Calculations on Al3CuSc2 in P63/mmc, No. 194 with r2SCAN meta-GGA yield a worst-axis ρ_0λ of 16.2 ×10⁻¹⁶ Ω m².

With r2SCAN meta-GGA, we obtain for AgCuPtPd in R3m, No. 160 a worst-axis ρ_0λ of 15.8 ×10⁻¹⁶ Ω m².

Calculations on Ga2Rh4NiMg in P4/mmm, No. 123 with r2SCAN meta-GGA yield a worst-axis ρ_0λ of 24.7 ×10⁻¹⁶ Ω m² and a transport spin polarization of 45 %.

Calculations on Mg5Sc4Y in P4/mmm, No. 123 with r2SCAN meta-GGA yield a worst-axis ρ_0λ of 20.9 ×10⁻¹⁶ Ω m² and a transport spin polarization of 0.0 %.

Calculations on IrHoGe in Pnma, No. 62 with r2SCAN meta-GGA yield a worst-axis ρ_0λ of 39.0 ×10⁻¹⁶ Ω m².

With r2SCAN meta-GGA, we obtain for AuPd6Sr2Ge in C2/m, No. 12 a worst-axis ρ_0λ of 28.0 ×10⁻¹⁶ Ω m².

With r2SCAN meta-GGA, we obtain for Pd7Sc3 in C2/m, No. 12 a worst-axis ρ_0λ of 21.0 ×10⁻¹⁶ Ω m².

With r2SCAN meta-GGA, we obtain for SrCePd2Sn4 in Amm2 a worst-axis ρ_0λ of 38.5 ×10⁻¹⁶ Ω m².